Calculated properties

According to r2SCAN, tetragonal Ho2 In1 Pd2 (space group P4/mbm) has a shear modulus G of 37.4 GPa, a modulus of elasticity of 99.2 GPa, a Poisson's ratio (μ) of 0.33, a mass density of 10.2 g cm⁻³, a bulk modulus under hydrostatic loading of 95.9 GPa and a universal elastic anisotropy (A<sub>U</sub>) of 0.26.
According to r²SCAN+rVV10, monoclinic Al2 Mn1 Te6 Tl3 (space group C2/m) has a density of electronic states at ε<sub>F</sub> of 0.30 per eV per atom.
At the r2SCAN level, orthorhombic Cu5 La2 Pt1 (space group Cmcm) shows a width of the hyperbolic frequency range of 0.00 eV and a mean ε2 over 800–2500 nm (interband only, no Drude term) of 44.
At the r2SCAN level, Sc3Ni2Si3 (space group Cmcm) shows a shear modulus G of 81.9 GPa, a modulus of elasticity of 203 GPa, a Poisson's ratio (μ) of 0.24, a mass density of 4.47 g cm⁻³, a bulk modulus under hydrostatic loading of 130 GPa and a universal elastic anisotropy (A<sub>U</sub>) of 0.05.